Computed values

Formula & Case & Functional & Remark & Cu 2p3/2 core-level binding energy relative to E_F (calibrated against one experimental peak) [eV] & Cu 2p3/2 binding energy shift relative to the substrate peak [eV] \\
\hline
bare (111)-oriented copper surface & surface Cu atom (bonded to 9 Cu, and to Cl and Ge of the adsorbate; 0.1 Å above the adsorbate-free surface's top heavy atom; one of 2 alike) beside intact adsorbed GeCl2, surface coverage 1.14 nm⁻² & RPBE ΔSCF on r2SCAN+rVV10 geometries & its lab check passed, but had no case like this; at best metastable, as a reacted form is lower & 932.72 & -0.09 \\